{"compound": "rhombohedral In3B2PSb4", "space_group": "R3m", "method": "PBE", "remark": "doubtful: the result may have an error that comes from the set-up or the analysis", "mean distance from the B site to its first shell of neighbours [Å]": 2.352}